RuPt (space group P4/nmm), (110) surface plane, slab thickness = 5.7 Å by WC -> work function φ 5.09 eV
Zr$_2$Ge, (101)-oriented slab, thickness of about 10 Å, with substitution of the outermost Ge by Al by r2SCAN meta-GGA -> work function φ 3.58 eV
BaMg2AgZn (space group I4mm), (100) surface, 9.1 Å film by HISS -> work function φ 3.09 eV
FeNi$_2$ (space group P$\bar{6}$2m), (10$\bar{1}$0) surface plane, slab thickness = 17.6 Å by GGA-PBEsol -> work function φ 4.92 eV
HgBi$_2$ (space group P$\bar{3}$m1), (10$\bar{1}$0) surface plane, slab thickness = 7.8 Å by r2SCAN+D3(BJ)+SOC -> work function φ 4.01 eV
LuPb$_2$ (space group I4/mmm), (001) surface plane, slab thickness = 11.0 Å by r2SCAN meta-GGA -> work function φ 4.36 eV
IrRhZnGa (space group F-43m), (110) surface, 8.5 Å film by v2-sregTM -> work function φ 4.87 eV
YCo2Zn (space group R3m), (11-20) surface, 4.0 Å film by HISS (remark: doubtful) -> work function φ 3.92 eV
ordered W$_{0.5}$Mo$_{0.5}$Si (space group P4mm), (110) surface plane, slab thickness = 6.7 Å by MS-PBEl -> work function φ 4.40 eV
Ti4Fe5Ga (space group P4/mmm), (101) surface, 8.6 Å film by r2SCAN+rVV10 (remark: doubtful) -> work function φ 3.91 eV
MgY$_2$Au (space group P4/mmm), (110) surface plane, slab thickness = 10.4 Å by GGA-PBEsol -> work function φ 3.60 eV
Sr2IrAuIn4 (space group Amm2), (010) surface, 9.0 Å film by DFT-LDA -> work function φ 3.30 eV
MoCoNi$_2$Si$_5$ (space group Imm2), (010) surface plane, slab thickness = 7.6 Å by r2SCAN+rVV10 (remark: doubtful) -> work function φ 4.59 eV
Hf$_4$NO (space group P2$_1$/c), (001) surface plane, slab thickness = 14.0 Å by HSE06 hybrid DFT -> work function φ 3.79 eV
Mg$_5$Pt$_2$ (space group C2/c), (001) surface plane, slab thickness = 11.2 Å by r2SCAN+D3(BJ)+SOC -> work function φ 3.87 eV
Zr$_5$TaZn$_4$ (space group P4/mmm), (110) surface plane, slab thickness = 4.7 Å by GGA-PBEsol (remark: doubtful: this method may have relaxed the cell to another structure than the given one) -> work function φ 4.10 eV
Ta$_2$Pt$_4$Ni$_3$ (space group C2/m), (001) surface plane, slab thickness = 7.5 Å by r2SCAN meta-GGA -> work function φ 4.87 eV
ordered WSe$_{0.5}$Te$_{1.5}$ (space group Pm), ultrathin sheet, 2-layer by r2SCAN+rVV10 (remark: doubtful) -> work function φ 4.48 eV
Zr$_3$Ru$_2$Si$_4$ (space group C2/m), (010) surface plane, slab thickness = 4.0 Å by r2SCAN meta-GGA -> work function φ 4.39 eV
Sc5Bi4Se, (001) film, about 15 Å thick (on the ordered crystal's own axes), with As for the outermost Bi by r2SCAN meta-GGA -> work function φ 3.57 eV
Nb$_4$Rh (space group R$\bar{3}$m), (10$\bar{1}$1) surface plane, slab thickness = 11.4 Å by r2SCAN meta-GGA -> work function φ 3.66 eV
Ti2TaBi (space group P4/mmm), (110) surface, 4.9 Å film by r2SCAN meta-GGA -> work function φ 4.22 eV
Pd$_3$AuSb$_8$ (space group R$\bar{3}$), (0001) surface plane, slab thickness = 7.5 Å by r2SCAN meta-GGA -> work function φ 4.72 eV
La$_2$Au (space group Pnma), (001) surface plane, slab thickness = 4.7 Å by r2SCAN+SOC -> work function φ 2.52 eV